Computed values

Calculations on CsBa(CO3)2 [C2/c] with r2SCAN yield a Ba 5d projected DOS at the Fermi level (states/eV per Ba atom) of 0.12, a C 2p projected DOS at the Fermi level (states/eV per C atom) of 0.001 and an O 2p projected DOS at the Fermi level (states/eV per O atom) of 0.86.